DFT results

PBE+D3(BJ) gives Ti2Sn2S7Se (#156) (under uniaxial strain of -1.6% in the [1-100] direction) an average lateral strain of 0.363 %.
RPBE+D3 predicts that BiSbCl3I3 (#143) has an effective mass of electrons of 0.52 m0.
DFT (PBEsol) predicts that CaTaNb2O6 (#38) (-4.5% isotropic strain within the (100) plane) has a theoretical band gap of 0.00 eV.
GFN1-xTB (tight binding) predicts that SiSn (#186) (-0.5% isotropic strain within the (0001) plane) has a V/N of 27.3 Å3/atom.
DFT (PBE) predicts that ScBiTi2O6 (R3) has a V/N of 11.9 Å3/atom.
DFT (PBEsol) gives TaVSe5 (#107) (at 3 GPa) a dilatation ΔV/V of -6.659 %.
PET-OMat-S (machine-learned potential) gives Al4TiC4 (P-3m1) (+1% uniaxial strain along [1-100]) a V/N of 11.3 Å3/atom.
HSE06 hybrid DFT gives CaSnCdO3 (P4mm) a theoretical band gap of 1.07 eV.
DFT (PBE) gives a sheet of TiVO4 (uniaxial strain of +1.5% in the sheet plane, transverse to the shortest primitive vector) a vacuum work function of 6.29 eV.
PBE0@PBE predicts that a sheet of PbI2 (isotropic in-plane strain of -1%) has an EA of 3.12 eV.
HSE06 hybrid DFT gives NaCl-type NdO a theoretical band gap of 0.00 eV. In the lab, it shows a band gap of 0 eV (NaCl type, metallic, no gap).
DFT-LDA predicts that Al2AsN (#123) (under uniaxial strain of -4.5% in the [100] direction) has a lowest q = 0 optical phonon frequency ν_opt (minus sign if imaginary) of -338.4 cm^-1.
DFT (PBE) predicts that AlInN2 (#156) (at the lattice parameters of AlGaN2) has a theoretical band gap of 1.40 eV. In experiments on Al0.5In0.5N (alloy, wurtzite, P63mc), the optical gap is 2.56 eV (film, sputtered on sapphire, degenerate n-type 10^20-10^21 cm-3, Burstein-Moss shifted).
DFT (PBE) predicts that Ta2NbCrN4 (#156) (-2.25% isotropic strain within the (11-20) plane) has a V/N of 12.2 Å3/atom.
DFT (PBE) gives LaScAl2O6 (#155) a ρ_calc of 5.251 g/cc, an average nearest-neighbor distance of 1.979 angstrom, a lattice parameter along the a axis of 5.301 angstrom, a c-axis length of 13.01 angstrom and an average Sc-site bond length (3 nearest neighbors) of 2.106 angstrom.
DFT (PBEsol) gives a sheet of GeZrBi2Br2 (at the lattice parameters of HfZrBi2Br2) (remark: doubtful) a near-Fermi-level density of states (DOS, window half-width ≈ 0.2 eV) of 0.537 states/eV per atom.
PBE+D4 gives P (#64) a lowest q = 0 optical phonon frequency ν_opt (minus sign if imaginary) of 89.67 cm^-1.
MS2 predicts that CsCl-type LaZn (#221) has a near-Fermi-level density of states (DOS, window half-width ≈ 0.2 eV) of 0.994 states/eV per atom and an average Fermi velocity of 4.366 10⁵ m/s.
PBE+D3(BJ) gives LiMg2 (#164) (under uniaxial strain of +2.25% in the [11-20] direction) a near-Fermi-level density of states (DOS, window half-width ≈ 0.2 eV) of 0.402 states/eV per atom.
PET-OMat-S (machine-learned potential) predicts that Zn5STe4 (#160) has a bulk modulus of 45 GPa.
PBE+D3(BJ) gives Zn3N2O8 (P21/c) (remark: doubtful: it includes the strain energy of another functional's geometry) a heat of formation of -0.54 eV atom⁻¹.
r2SCAN meta-GGA gives Li2CdFeF7 (#46) a magnetic moment per atom of 0.00 μ_B/atom.
DFT (PBE) gives a sheet of GeAs2STe3 (at the lattice parameters of GeSb2STe3) (remark: doubtful) an ionisation energy of 4.76 eV.
AM05 predicts that ZrTi2Zn2Sn2 (#69) (-3% isotropic strain within the (010) plane) (remark: doubtful: the average over energy may be far from the value at the Fermi level itself, and can even change the other way) has a near-Fermi-level density of states (DOS, window half-width ≈ 0.2 eV) of 0.701 states/eV per atom.
r2SCAN meta-GGA gives TaNbRu2 (#99) (+3% isotropic strain within the (110) plane) an out-of-plane strain ε⊥ for the (110) orientation of -3.277 %.
BLYP predicts that CaCuNiP2 (#119) (at the lattice parameters of CaAgNiP2) has a near-Fermi-level density of states (DOS, window half-width ≈ 0.2 eV) of 0.386 states/eV per atom.
DFT (PBEsol) gives HfSiC2 (#156) a V/N of 12.9 Å3/atom.
r2SCAN meta-GGA gives WCrS2Se2 (#156) (-3% biaxial strain in (0001), no Poisson relaxation) a theoretical band gap of 0.48 eV.
WC gives HfZr3C4 (#221) (under uniaxial strain of +2% in the [111] direction) a near-Fermi-level density of states (DOS, window half-width ≈ 0.2 eV) of 0.137 states/eV per atom.
PET-MAD-S 1.6 (machine-learned potential) gives GeBi2Se2Te2 (Imm2) a V/N of 31.9 Å3/atom.
MACE-MPA-0 (machine-learned potential) gives BaCaHfZrO6 (#47) a heat of formation of -3.38 eV atom⁻¹.
DFT (PBEsol) predicts that FePtNi6 (P4/mmm) has a lattice parameter along the a axis of 3.551 angstrom, a c-axis length of 7.062 angstrom, a ρ_calc of 11.25 g/cc, an average nearest-neighbor distance of 2.465 angstrom, a d_min(Pt–first shell) of 2.511 angstrom and a maximum distance from Pt to its first-shell neighbors of 2.559 angstrom.